Computed values

compound & space group & case & method & remark & result \\
\hline
GaP & F-43m & interstitial Li at the P core of the Lomer edge dislocation, Burgers vector 1/2⟨110⟩, line along ⟨110⟩, glide plane (001), core structure: 5/7 ring, one defect per 15.4 Å of line & HSE06 on r²SCAN geometries & the same calculation in r2SCAN missed its lab check in Si; may be much too strong, as the cell's other dislocations add to the shear; the core shifts or is rebuilt, so it depends on the defects' spacing; includes the potential of a charged line, which depends on the cell; the crystal between the cell's cores is strongly sheared & defect–dislocation interaction energy, attraction counted as positive, Fermi energy 0.37 eV above the valence band edge -0.08 eV; defect–dislocation interaction energy, attraction counted as positive, Fermi energy 1.59 eV above the valence band edge 0.93 eV \\
Ge (germanium) & Fd$\bar{3}$m, cubic & interstitial Ti at the perfect screw dislocation, Burgers vector 1/2⟨110⟩, line along ⟨110⟩, core structure: glide set, reconstructed with a double period, one defect per 16.1 Å of line & dielectric-dependent r²SCAN hybrid on r²SCAN geometries & the same calculation in r2SCAN missed its lab check in Si; the core shifts or is rebuilt, so it depends on the defects' spacing; an electronic state is unsure & E$_b$ to the dislocation, attraction positive, E$_F$ − E$_{VBM}$ = 48% of E$_g$, q = -1 at the core and +1 in the bulk 1.14 eV \\
InP & F-43m & Be on In's site at the P core of the Lomer edge dislocation, Burgers vector 1/2⟨110⟩, line along ⟨110⟩, glide plane (001), core structure: 5/7 ring, one defect per 16.7 Å of line & dielectric-dependent r²SCAN hybrid on r²SCAN geometries & the same calculation in r2SCAN missed its lab check in Si; includes the potential of a charged line, which depends on the cell; the crystal between the cell's cores is strongly sheared & binding energy to the dislocation in charge state -1 (positive = attractive) 0.91 eV \\
W & Im-3m & Ar on W's site at the 1/2⟨111⟩ screw dislocation, Burgers vector 1/2⟨111⟩, line along ⟨111⟩, one defect per 8.2 Å of line & r²SCAN on PBEsol geometries & this method missed its lab check & dislocation binding energy E$_b$ (E$_b$ > 0 means attraction) 1.81 eV \\
SiC (carborundum) & F$\bar{4}$3m, cubic & niobium on the silicon sublattice at the C-core 90° Shockley partial dislocation, Burgers vector 1/6⟨112⟩, line along ⟨110⟩, glide plane (111), core structure: glide set, with the double-period reconstruction, one defect per 12.3 Å of line & HSE06 on r²SCAN geometries & the same calculation in r2SCAN missed its lab check in Si & binding energy to the dislocation in charge state +1 (positive = attractive) 0.97 eV \\
ZnSe (zinc monoselenide) & F$\bar{4}$3m, cubic & Na_Zn at the Zn core of the 30° Shockley partial dislocation, Burgers vector 1/6⟨112⟩, line along ⟨110⟩, glide plane (111), core structure: glide set, unreconstructed, one defect per 16.0 Å of line & DFT-r2SCAN & this method missed its lab check in Si; includes the potential of a charged line, which depends on the cell & defect–dislocation interaction energy, attraction counted as positive, Fermi energy 0.57 eV above the valence band edge 0.93 eV; defect–dislocation interaction energy, attraction counted as positive, Fermi energy 1.56 eV above the valence band edge 0.93 eV \\
GaAs (gallium monoarsenide) & F$\bar{4}$3m, cubic & Sb_As at the As core of the Lomer edge dislocation, Burgers vector 1/2⟨110⟩, line along ⟨110⟩, glide plane (001), core structure: 5/7 ring, one defect per 16.0 Å of line & HSE06 on r²SCAN geometries & the same calculation in r2SCAN missed its lab check in Si; the crystal between the cell's cores is strongly sheared & defect–dislocation interaction energy, attraction counted as positive, Fermi energy 0.28 eV above the valence band edge 0.40 eV; defect–dislocation interaction energy, attraction counted as positive, Fermi energy 0.69 eV above the valence band edge 0.40 eV \\
Nb (columbium) & Im$\bar{3}$m, cubic & substitutional Sn on the Nb site at the 1/2⟨111⟩ screw dislocation, b = 1/2⟨111⟩, line direction ⟨111⟩, defect spacing of 8.5 Å along the line & RPBE on PBEsol geometries & the same calculation in r2SCAN missed its lab check in other metals; only the best place tried, as it's hardly bound or is repelled & dislocation binding energy E$_b$ (E$_b$ > 0 means attraction) -0.04 eV \\